Calculated properties

FeV4O12 [P1, no. 1] by r²SCAN+U -> mean Bader effective charge Q_B of Fe 2.03 e, mean Bader effective charge Q_B of V 2.32 e, mean Bader effective charge Q_B of O -0.94 e
Zr3NbN4 [R-3m, no. 166] by r2SCAN meta-GGA -> mean Bader effective charge Q_B of Zr 1.99 e, mean Bader effective charge Q_B of Nb 1.78 e, mean Bader effective charge Q_B of N -1.94 e
TbPS [Pnma, no. 62] by r2SCAN meta-GGA -> mean Bader effective charge Q_B of Tb 1.87 e, mean Bader effective charge Q_B of P -0.57 e, mean Bader effective charge Q_B of S -1.30 e
KEuGe2O6 [C2/c, no. 15] by r2SCAN meta-GGA -> mean Bader effective charge Q_B of K 0.88 e, mean Bader effective charge Q_B of Eu 2.18 e, mean Bader effective charge Q_B of Ge 2.43 e, mean Bader effective charge Q_B of O -1.32 e
Mg2NiPt [I4/mmm, no. 139] by r2SCAN meta-GGA -> mean Bader effective charge Q_B of Mg 1.59 e, mean Bader effective charge Q_B of Ni -0.82 e, mean Bader effective charge Q_B of Pt -2.37 e
LaZnSi [I-4m2, no. 119] by r2SCAN meta-GGA -> mean Bader effective charge Q_B of La 1.45 e, mean Bader effective charge Q_B of Zn -0.50 e, mean Bader effective charge Q_B of Si -0.95 e
ScCrNbO6 [P-31c] by r²SCAN+U -> mean Bader effective charge Q_B of Sc 2.19 e, mean Bader effective charge Q_B of Cr 2.08 e, mean Bader effective charge Q_B of Nb 2.87 e, mean Bader effective charge Q_B of O -1.19 e
Ag4Te2SeS5 [Amm2, no. 38] by r²SCAN+rVV10 -> mean Bader effective charge Q_B of Ag 0.43 e, mean Bader effective charge Q_B of Te 0.95 e, mean Bader effective charge Q_B of Se -0.47 e, mean Bader effective charge Q_B of S -0.63 e
Ba4PSe2Cl [P2/m, no. 10] by r²SCAN+rVV10 -> mean Bader effective charge Q_B of Ba 1.41 e, mean Bader effective charge Q_B of P -1.90 e, mean Bader effective charge Q_B of Se -1.44 e, mean Bader effective charge Q_B of Cl -0.86 e
LaPd7Cu5 [Imm2, no. 44] by r2SCAN meta-GGA -> mean Bader effective charge Q_B of La 1.64 e, mean Bader effective charge Q_B of Pd -0.30 e, mean Bader effective charge Q_B of Cu 0.10 e
YAg8 [I4/mmm, no. 139] by r2SCAN meta-GGA -> mean Bader effective charge Q_B of Y 1.75 e, mean Bader effective charge Q_B of Ag -0.22 e
TiMnGaC [P-3m1] by r2SCAN meta-GGA -> mean Bader effective charge Q_B of Ti 1.49 e, mean Bader effective charge Q_B of Mn 0.85 e, mean Bader effective charge Q_B of Ga -0.63 e, mean Bader effective charge Q_B of C -1.72 e
KTl2UBr6 [R3, no. 146] by r²SCAN+U -> mean Bader effective charge Q_B of K 0.86 e, mean Bader effective charge Q_B of Tl 0.72 e, mean Bader effective charge Q_B of U 2.03 e, mean Bader effective charge Q_B of Br -0.72 e
Cu3Ag2Al2 [C2/m] by r2SCAN meta-GGA -> mean Bader effective charge Q_B of Cu -0.49 e, mean Bader effective charge Q_B of Ag -0.56 e, mean Bader effective charge Q_B of Al 1.30 e
NbRu2P12 [C2/c, no. 15] by r2SCAN meta-GGA -> mean Bader effective charge Q_B of Nb 1.37 e, mean Bader effective charge Q_B of Ru 0.18 e, mean Bader effective charge Q_B of P -0.15 e
Sr4Al6PoO12 [I-43m] by r2SCAN meta-GGA -> mean Bader effective charge Q_B of Sr 1.63 e, mean Bader effective charge Q_B of Al 2.57 e, mean Bader effective charge Q_B of Po -1.47 e, mean Bader effective charge Q_B of O -1.70 e
K2HoYSe4 [P2/m, no. 10] by r²SCAN+rVV10 -> mean Bader effective charge Q_B of K 0.80 e, mean Bader effective charge Q_B of Ho 1.91 e, mean Bader effective charge Q_B of Y 1.98 e, mean Bader effective charge Q_B of Se -1.37 e
RaLaCuO2(BO3) [P4bm, no. 100] by r²SCAN+U -> mean Bader effective charge Q_B of Ra 1.63 e, mean Bader effective charge Q_B of La 2.18 e, mean Bader effective charge Q_B of Cu 1.11 e, mean Bader effective charge Q_B of B 2.40 e, mean Bader effective charge Q_B of O -1.46 e
SrCoNi2 [R-3m, no. 166] by r2SCAN meta-GGA -> mean Bader effective charge Q_B of Sr 1.34 e, mean Bader effective charge Q_B of Co -0.21 e, mean Bader effective charge Q_B of Ni -0.56 e
Y7Ru2Se2 [Imm2] by r2SCAN meta-GGA -> mean Bader effective charge Q_B of Y 1.31 e, mean Bader effective charge Q_B of Ru -2.97 e, mean Bader effective charge Q_B of Se -1.62 e
C5H8Cl3GaN2 [C2/c, no. 15] by r²SCAN+rVV10 -> mean Bader effective charge Q_B of N -1.33 e, mean Bader effective charge Q_B of H 0.10 e, mean Bader effective charge Q_B of Ga 1.60 e, mean Bader effective charge Q_B of C 0.44 e, mean Bader effective charge Q_B of Cl -0.64 e
Ca5In2Ga2 [Cmce, no. 64] by r2SCAN meta-GGA -> mean Bader effective charge Q_B of Ca 1.31 e, mean Bader effective charge Q_B of In -1.63 e, mean Bader effective charge Q_B of Ga -1.63 e
Co3Ge [Cmcm] by r2SCAN meta-GGA -> mean Bader effective charge Q_B of Co -0.01 e, mean Bader effective charge Q_B of Ge 0.02 e
ZrPd3Au4 [Immm, no. 71] by r2SCAN meta-GGA -> mean Bader effective charge Q_B of Zr 1.88 e, mean Bader effective charge Q_B of Pd -0.29 e, mean Bader effective charge Q_B of Au -0.25 e
BaCu2Zn9 [I41/amd, no. 141] by r2SCAN meta-GGA -> mean Bader effective charge Q_B of Ba 1.15 e, mean Bader effective charge Q_B of Cu -0.36 e, mean Bader effective charge Q_B of Zn -0.05 e
Zr4Nb2C3Bi3 [C2/c, no. 15] by r2SCAN meta-GGA -> mean Bader effective charge Q_B of Zr 1.61 e, mean Bader effective charge Q_B of Nb 1.24 e, mean Bader effective charge Q_B of C -2.09 e, mean Bader effective charge Q_B of Bi -0.88 e
Ba7Sb3O2 [I4/mmm, no. 139] by r²SCAN+rVV10 -> mean Bader effective charge Q_B of Ba 1.26 e, mean Bader effective charge Q_B of Sb -1.94 e, mean Bader effective charge Q_B of O -1.49 e
Ce2N2H [P-3m1] by r2SCAN meta-GGA -> mean Bader effective charge Q_B of Ce 1.92 e, mean Bader effective charge Q_B of N -1.59 e, mean Bader effective charge Q_B of H -0.65 e
Tl2CdMnCl6 [R-3, no. 148] by r²SCAN+U+rVV10 -> mean Bader effective charge Q_B of Tl 0.79 e, mean Bader effective charge Q_B of Cd 1.24 e, mean Bader effective charge Q_B of Mn 1.47 e, mean Bader effective charge Q_B of Cl -0.71 e
ZrPd2Zn3 [P6/mmm, no. 191] by r2SCAN meta-GGA -> mean Bader effective charge Q_B of Zr 1.63 e, mean Bader effective charge Q_B of Pd -0.90 e, mean Bader effective charge Q_B of Zn 0.06 e
CuAuSn [I4/mmm] by r2SCAN meta-GGA -> mean Bader effective charge Q_B of Cu 0.16 e, mean Bader effective charge Q_B of Au -0.79 e, mean Bader effective charge Q_B of Sn 0.64 e
Sc4MgIn3 [Pmma] by r2SCAN meta-GGA -> mean Bader effective charge Q_B of Sc 1.20 e, mean Bader effective charge Q_B of Mg 0.50 e, mean Bader effective charge Q_B of In -1.77 e